First-principles data

We ran WC on an O_i× center in In2Ga2AlN5 (Cm) (30-atom supercell) and found that its computed widest gap near the Fermi level is 0.864 eV and its computed gap between filled and empty levels is 0.864 eV.